DFT results

We ran r2SCAN+rVV10 on a neutral bismuth-on-indium antisite defect (site 3 of 3) in BiIn₃Sb₂Te₉ in No. 1 (30-atom cell, chemical potentials of the pure elements) (remark: doubtful: it includes the strain energy of another functional's geometry) and found that its E_form is 0.36 eV.
When cobalt incorporated on the tin sublattice in NiAs-type SnCu (1 out of 16) is calculated with r²SCAN, the lattice constant a is 4.101 Å, the c lattice constant is 5.012 Å, the average nearest-neighbor distance at the 6-coordinate dopant site is 2.608 Å and the relative change in mean atomic volume is -1.849 %.
We ran SevenNet-0 (machine-learned potential) on Pb substituting for Bi in Cu2BiO4 in C2/c (1 in 4) and found that its substitutional energy is 0.76 eV.
We ran HSE on CaPd₂Sn in No. 194 and found that its DOS near EF (about ±0.4 eV) is 0.415 states/eV per atom.
We ran r2SCAN-L on a neutral phosphorus-on-platinum antisite defect in BaPt₂P₂ in No. 139 (25-atom cell, chemical potentials of the pure elements) (remark: doubtful: it includes the strain energy of another functional's geometry) and found that its E_form is 0.47 eV.
We ran optB88-vdW on nickel incorporated on the cobalt sublattice in Hf₃Co₂Zn₃ in No. 157 (1 out of 6) and found that its DOS near EF (about ±0.4 eV) is 0.672 states/eV per atom.
We ran GGA-PBEsol on zirconium incorporated on the tantalum sublattice in D022 tantalum trialuminide (11.1% Zr-doped) and found that its DOS near EF (about ±0.4 eV) is 0.206 states/eV per atom.
When a (010)-oriented Sc₆Se₅S surface in No. 12 (film 17.1 angstroms in thickness) is calculated with r²SCAN, the average nearest-neighbor distance is 2.566 Å, the distance between the top and bottom atomic planes of the slab is 15.60 Å and the minimum distance between any two atoms is 2.420 Å.
We ran r²SCAN on Ta₂Ru₂GaAl in No. 38 and found that its mean atomic volume is 15.1 Å3/atom.
We ran HSE on iodine incorporated on the tellurium sublattice in Ge₄S₂SeTe in No. 9 (1 out of 4) (remark: doubtful: it includes the strain energy of another functional's geometry) and found that its substitutional energy is 0.94 eV.
When a slab cut parallel to the (100) plane of CaCuP₂ (thickness ≈ 10 Å, indices referred to the ordered cell, Sr substituted for the outermost Ca) is calculated with GGA-PBEsol (remark: doubtful), the DOS near EF (about ±0.2 eV) is 0.359 states/eV per atom.
We ran MACE-MPA-0 (machine-learned potential) on Sc₃Ni₄Ge₂Si₂ in No. 71 and found that its compression modulus is 133 GPa.